First-principles data

Formula  Symmetry  Case  Theory  Result
ZnAl2GeN4  Pm  -  DFT (LDA)  formation energy -1.1 eV/atom
Zr3SeTe5  P3m1  +1.6% biaxial strain in the (0001) plane, other dimensions held  rVV10  lowest optical phonon at the zone centre (negative if imaginary) 19.03 cm⁻¹
Ag4RhNi  I422  -  DFT-PBEsol  formation energy 0.3 eV/atom
Au5Ni  P4/mmm  -  SOGGA  volume 16 Å³/atom